DFT results

Cs1 I6 Na1 Sn1 (No. 149), Sn-119 Moessbauer spectrometry by r2SCAN+rVV10 -> Sn isomer shift relative to CaSnO3 or SnO2 1.42 mm/s, Mössbauer quadrupole splitting of tin 0.03 mm/s, tin electric field gradient (V_zz) -0.41 ×10²¹ V/m², η of the EFG at Sn 0.00
Co1 Sc1 Sn1 (No. 62), Sn-119 Moessbauer spectrometry by r2SCAN -> Sn isomer shift relative to CaSnO3 or SnO2 1.61 mm/s, Mössbauer quadrupole splitting of tin -0.75 mm/s, tin electric field gradient (V_zz) 8.76 ×10²¹ V/m², η of the EFG at Sn 0.45
Bi1 Sn4 Te5 (No. 87), Sn-119 Moessbauer spectrometry by r2SCAN+rVV10 -> Sn isomer shift relative to CaSnO3 or SnO2 3.44 mm/s, Mössbauer quadrupole splitting of tin 0.16 mm/s, tin electric field gradient (V_zz) -1.72 ×10²¹ V/m², η of the EFG at Sn 0.91
Y2Ga9Sn (P4/mmm), 119Sn Mössbauer spectrum by r2SCAN -> Sn isomer shift relative to CaSnO3 or SnO2 2.74 mm/s, Mössbauer quadrupole splitting of tin -0.64 mm/s, tin electric field gradient (V_zz) 7.73 ×10²¹ V/m², η of the EFG at Sn 0.00
Br6 Mg2 Sn1 (No. 162), Sn-119 Moessbauer spectrometry by r2SCAN+rVV10 -> Sn isomer shift relative to CaSnO3 or SnO2 4.29 mm/s, Mössbauer quadrupole splitting of tin -0.21 mm/s, tin electric field gradient (V_zz) 2.52 ×10²¹ V/m², η of the EFG at Sn 0.00
Ir2 Ni1 Sc3 Sn3 (No. 189), Sn-119 Moessbauer spectrometry by r2SCAN -> Sn isomer shift relative to CaSnO3 or SnO2 1.61 mm/s, Mössbauer quadrupole splitting of tin -1.02 mm/s, tin electric field gradient (V_zz) 11.5 ×10²¹ V/m², η of the EFG at Sn 0.69
Ge1 Ir2 La1 Sn1 (No. 129), Sn-119 Moessbauer spectrometry by r2SCAN -> Sn isomer shift relative to CaSnO3 or SnO2 1.52 mm/s, Mössbauer quadrupole splitting of tin 0.49 mm/s, tin electric field gradient (V_zz) -5.95 ×10²¹ V/m², η of the EFG at Sn 0.00
Al3 Co1 La3 Sn2 (No. 189), Sn-119 Moessbauer spectrometry by r2SCAN -> Sn isomer shift relative to CaSnO3 or SnO2 1.95 mm/s, Mössbauer quadrupole splitting of tin 1.59 mm/s, tin electric field gradient (V_zz) -19.2 ×10²¹ V/m², η of the EFG at Sn 0.05